Cs$_{2}$SiSe$_{4}$ (#12) by r²SCAN => enthalpy of formation -1.04 eV per atom
UCoSn (#189) by r²SCAN => enthalpy of formation -0.21 eV per atom
Mo$_{7}$TeF$_{48}$ (#229) by HSE06+D3 => enthalpy of formation -2.40 eV per atom
CoSnAs (P21/c) by r²SCAN+rVV10 => enthalpy of formation -0.10 eV per atom
Hf2Co3Ni4 (C2/m) by r²SCAN => enthalpy of formation -0.35 eV per atom
AgAl$_{15}$Bi$_{8}$As$_{8}$ (#5) by r²SCAN+rVV10 => enthalpy of formation -0.20 eV per atom
BaY$_{7}$Mo$_{8}$F$_{48}$ (#148) by r²SCAN+U => enthalpy of formation -3.54 eV per atom
TlCu$_{2}$S$_{2}$ (#139) by r²SCAN => enthalpy of formation -0.35 eV per atom